- AlP (F-43m), in tension along [111], other stresses relaxed: PBEsol true tensile stress (at 1% tensile strain) 1.46 GPa, true tensile stress (at 2.5% tensile strain) 3.62 GPa, true tensile stress (at 5% tensile strain) 7.11 GPa, true tensile stress (at 7.5% tensile strain) 10.4 GPa, true tensile stress (at 10% tensile strain) 13.2 GPa, true tensile stress (at 12.5% tensile strain) 15.5 GPa
- Cu (No. 225), ordered substitutional alloy with Al occupying 1/16 of the Cu sites, neutral Cu₁₅Al cell of space group Im-3m, uniaxial tension along [110], other stress components relaxed: r2SCAN true tensile stress (at 1% tensile strain) 1.41 GPa, true tensile stress (at 2.5% tensile strain) 3.03 GPa, true tensile stress (at 5% tensile strain) 4.69 GPa, true tensile stress (at 6.2% tensile strain) 4.95 GPa, true tensile stress (at 6.9% tensile strain) 4.97 GPa, true tensile stress (at 7.5% tensile strain) 4.94 GPa
- AlNi (No. 221), stretched along [221], otherwise unconstrained: RPBE (remark: past the first instability in r2SCAN) true tensile stress (at 25% tensile strain) 18.8 GPa
- CdTe (F-43m), in tension along [211], other stresses relaxed: r2SCAN true tensile stress (at 15% tensile strain) 5.68 GPa, true tensile stress (at 17.5% tensile strain) 6.22 GPa, true tensile stress (at 19% tensile strain) 6.33 GPa, true tensile stress (at 20% tensile strain) 6.29 GPa, true tensile stress (at 21.2% tensile strain) 6.10 GPa, true tensile stress (at 22.5% tensile strain) 5.58 GPa
- MgF₂ (No. 136), rutile-type, pulled along [001] with all other stress components at zero: PBEsol true tensile stress (at 1% tensile strain) 1.61 GPa, true tensile stress (at 2.5% tensile strain) 3.86 GPa, true tensile stress (at 5% tensile strain) 7.31 GPa, true tensile stress (at 7.5% tensile strain) 10.3 GPa, true tensile stress (at 10% tensile strain) 12.9 GPa, true tensile stress (at 12.5% tensile strain) 15.2 GPa
- Mo (Im-3m), ordered alloy with Se on 1 of 16 Mo sites, neutral Mo15Se cell of symmetry Pm-3m, in tension along [100], other stresses relaxed: RPBE true tensile stress (at 13.8% tensile strain) 21.9 GPa, true tensile stress (at 15% tensile strain) 20.9 GPa
- Co (No. 225), stretched along [111], otherwise unconstrained: PBEsol true tensile stress (at 1% tensile strain) 4.01 GPa, true tensile stress (at 2.5% tensile strain) 9.46 GPa, true tensile stress (at 5% tensile strain) 17.3 GPa, true tensile stress (at 7.5% tensile strain) 24.0 GPa, true tensile stress (at 10% tensile strain) 29.4 GPa
- W (Im-3m), ordered alloy with Os on 1 of 16 W sites, neutral W15Os cell of symmetry Pm-3m, in tension along [100], other stresses relaxed: RPBE true tensile stress (at 1% tensile strain) 3.53 GPa, true tensile stress (at 2.5% tensile strain) 8.34 GPa, true tensile stress (at 5% tensile strain) 15.1 GPa, true tensile stress (at 7.5% tensile strain) 20.2 GPa, true tensile stress (at 10% tensile strain) 23.4 GPa, true tensile stress (at 12.5% tensile strain) 24.0 GPa
- BaTiO3 (P4mm), tetragonal perovskite structure, in tension along [101], other stresses relaxed: RPBE (remark: in r2SCAN the structure is unstable, or nearly so, even before it's strained; the structure may change to another form before the highest stress) true tensile stress (at 1.38% tensile strain) 0.45 GPa, true tensile stress (at 1.75% tensile strain) 0.68 GPa, true tensile stress (at 2.5% tensile strain) 1.17 GPa, true tensile stress (at 3.8% tensile strain) 1.86 GPa, true tensile stress (at 4.4% tensile strain) 2.15 GPa, true tensile stress (at 5% tensile strain) 2.43 GPa
- AlN (No. 186), ordered substitutional alloy with B occupying 1/4 of the Al sites, wurtzite structure, neutral Al3BN4 cell of symmetry Cm, B fills whole (0001) planes, in tension along [0001], other stresses relaxed: RPBE (remark: the cell distorts with no load, and only one orientation of that was followed; B has broken a bond, so the cell is no longer wurtzite) true tensile stress (at 15% tensile strain) 46.2 GPa, true tensile stress (at 16.3% tensile strain) 46.7 GPa, true tensile stress (at 17.5% tensile strain) 46.3 GPa, true tensile stress (at 18.8% tensile strain) 45.1 GPa, true tensile stress (at 20% tensile strain) 42.4 GPa
- Ru (No. 194), ordered substitutional alloy with Te occupying 1/16 of the Ru sites, charge-neutral Ru₁₅Te cell with P6̄m2 symmetry, under [0001] uniaxial tensile stress, remaining stresses zero: r2SCAN (remark: run without spin, though a magnetic state lies lower at the highest stress) true tensile stress (at 1% tensile strain) 4.72 GPa, true tensile stress (at 2.5% tensile strain) 11.3 GPa, true tensile stress (at 5% tensile strain) 20.8 GPa, true tensile stress (at 7.5% tensile strain) 28.0 GPa, true tensile stress (at 8.8% tensile strain) 30.5 GPa, true tensile stress (at 10% tensile strain) 32.6 GPa
- InAs (No. 216), stretched along [210], otherwise unconstrained: r2SCAN true tensile stress (at 15% tensile strain) 8.41 GPa, true tensile stress (at 17.5% tensile strain) 9.22 GPa, true tensile stress (at 20% tensile strain) 9.81 GPa, true tensile stress (at 22.5% tensile strain) 10.1 GPa, true tensile stress (at 24% tensile strain) 10.1 GPa, true tensile stress (at 25% tensile strain) 10.1 GPa
- WC (P-6m2), WC-type structure, under a constant hydrostatic tension of 2 GPa, in tension along [2-1-10], other stresses relaxed, stress and strain counted from the hydrostatic state: RPBE true tensile stress (at 15% tensile strain) 53.1 GPa, true tensile stress (at 17.5% tensile strain) 56.8 GPa, true tensile stress (at 20% tensile strain) 59.4 GPa, true tensile stress (at 22.5% tensile strain) 61.0 GPa, true tensile stress (at 25% tensile strain) 61.2 GPa, true tensile stress (at 27.5% tensile strain) 61.0 GPa
- SrF₂ (No. 225), CaF2 prototype, tensile axis ∥ [100], all other σ_ij = 0: RPBE (remark: past the first instability in r2SCAN) true tensile stress (at 17.5% tensile strain) 14.8 GPa, true tensile stress (at 20% tensile strain) 16.6 GPa, true tensile stress (at 22.5% tensile strain) 18.3 GPa, true tensile stress (at 25% tensile strain) 19.9 GPa, true tensile stress (at 27.5% tensile strain) 21.3 GPa, true tensile stress (at 30% tensile strain) 22.6 GPa
- AlNi₃ (No. 221), Cu3Au-type (L1_2), tensile loading in the [111] direction, zero transverse and shear stresses: RPBE true tensile stress (at 1% tensile strain) 2.91 GPa, true tensile stress (at 2.5% tensile strain) 6.95 GPa, true tensile stress (at 5% tensile strain) 12.9 GPa, true tensile stress (at 7.5% tensile strain) 17.7 GPa, true tensile stress (at 10% tensile strain) 21.6 GPa
- NiSi (No. 62), isostructural with MnP, axes chosen so that b < a < c, one-dimensional strain normal to (010), lateral dimensions held constant: r2SCAN (remark: not well converged with the k-mesh, so an early peak may not be real) true tensile stress (at 1.2% tensile strain) 2.91 GPa, true tensile stress (at 3% tensile strain) 7.12 GPa, true tensile stress (at 6% tensile strain) 13.3 GPa, true tensile stress (at 9% tensile strain) 19.0 GPa, true tensile stress (at 12% tensile strain) 23.8 GPa
- Si (No. 227), ordered substitutional alloy with S occupying 1/16 of the Si sites, charge-neutral Si₁₅S cell with R3m symmetry, under [111] uniaxial tensile stress, remaining stresses zero: r2SCAN (remark: the cell distorts with no load, and only one orientation of that was followed; a metastable form, as the cell has a lower one with no load) true tensile stress (at 1% tensile strain) 1.55 GPa, true tensile stress (at 2.5% tensile strain) 3.81 GPa, true tensile stress (at 5% tensile strain) 7.33 GPa, true tensile stress (at 7.5% tensile strain) 10.5 GPa
- GaAs (No. 216), ordered substitutional alloy with Te occupying 1/8 of the As sites, charge-neutral Ga₈As₇Te cell with F4̄3m symmetry, under [111] uniaxial tensile stress, remaining stresses zero: RPBE true tensile stress (at 13.8% tensile strain) 7.51 GPa, true tensile stress (at 15% tensile strain) 7.43 GPa, true tensile stress (at 16.2% tensile strain) 7.14 GPa, true tensile stress (at 17.5% tensile strain) 6.65 GPa
- Ge (Fd-3m), ordered alloy with Sn on 1 of 16 Ge sites, neutral Ge15Sn cell of symmetry R3m, in tension along [111], other stresses relaxed: RPBE true tensile stress (at 1% tensile strain) 1.02 GPa, true tensile stress (at 2.5% tensile strain) 2.53 GPa, true tensile stress (at 5% tensile strain) 4.82 GPa, true tensile stress (at 7.5% tensile strain) 7.01 GPa, true tensile stress (at 10% tensile strain) 8.46 GPa, true tensile stress (at 12.5% tensile strain) 9.55 GPa
- TiO₂ (No. 141), anatase, uniaxial-stress tensile loading along [100]: PBEsol (remark: past the first instability in r2SCAN) true tensile stress (at 5% tensile strain) 11.1 GPa, true tensile stress (at 7.5% tensile strain) 15.7 GPa, true tensile stress (at 10% tensile strain) 19.4 GPa, true tensile stress (at 12.5% tensile strain) 21.9 GPa, true tensile stress (at 15% tensile strain) 23.6 GPa, true tensile stress (at 17.5% tensile strain) 24.7 GPa
- TiN (No. 225), ordered substitutional alloy with Cl occupying 1/8 of the N sites, neutral Ti8N7Cl cell of symmetry Fm-3m, in tension along [100], other stresses relaxed: PBEsol true tensile stress (at 15% tensile strain) 27.7 GPa, true tensile stress (at 17.5% tensile strain) 27.5 GPa, true tensile stress (at 20% tensile strain) 26.9 GPa
- Pd₂Si (No. 189), Fe₂P-type, uniaxial tension along [0001], other stress components relaxed: PBEsol (remark: past the first instability in r2SCAN) true tensile stress (at 27.5% tensile strain) 23.0 GPa, true tensile stress (at 30% tensile strain) 24.1 GPa, true tensile stress (at 32.5% tensile strain) 25.0 GPa, true tensile stress (at 35% tensile strain) 25.7 GPa, true tensile stress (at 37.5% tensile strain) 26.3 GPa, true tensile stress (at 40% tensile strain) 26.6 GPa
- NbN (No. 225), under uniaxial strain perpendicular to (100), in-plane lattice parameters fixed: PBEsol (remark: in r2SCAN the structure is unstable, or nearly so, even before it's strained) true tensile stress (at 18% tensile strain) 35.4 GPa
- ZrO2 (P42/nmc), tetragonal structure, in tension along [100], other stresses relaxed: PBEsol (remark: past the first instability in r2SCAN) true tensile stress (at 32.5% tensile strain) 27.2 GPa, true tensile stress (at 35% tensile strain) 27.2 GPa, true tensile stress (at 37.5% tensile strain) 26.9 GPa, true tensile stress (at 40% tensile strain) 26.5 GPa
- GeTe (R3m), polar rhombohedral structure, in uniaxial strain normal to (11-20), lateral lattice held: RPBE true tensile stress (at 1.2% tensile strain) 0.85 GPa, true tensile stress (at 3% tensile strain) 1.98 GPa
- GaN (F-43m), in tension along [110], other stresses relaxed: RPBE true tensile stress (at 30% tensile strain) 28.9 GPa, true tensile stress (at 32.5% tensile strain) 28.5 GPa
- ZnO (No. 186), WZ, uniaxial strain ⊥ (112̄0), laterally clamped: r2SCAN (remark: past the first instability in r2SCAN) true tensile stress (at 21% tensile strain) 27.5 GPa, true tensile stress (at 24% tensile strain) 27.6 GPa, true tensile stress (at 27% tensile strain) 26.9 GPa
- Al₃Ta (No. 139), D0_22, constant P = 8 GPa, tension ∥ [001], other stress components relaxed, stress and strain relative to the hydrostatically compressed cell: r2SCAN (remark: past the first instability in r2SCAN) true tensile stress (at 32.5% tensile strain) 41.1 GPa
- ZrN (No. 225), under uniaxial strain perpendicular to (111), in-plane lattice parameters fixed: r2SCAN true tensile stress (at 1.2% tensile strain) 5.06 GPa, true tensile stress (at 3% tensile strain) 12.3 GPa, true tensile stress (at 6% tensile strain) 23.1 GPa, true tensile stress (at 9% tensile strain) 32.8 GPa, true tensile stress (at 12% tensile strain) 41.4 GPa, true tensile stress (at 15% tensile strain) 49.0 GPa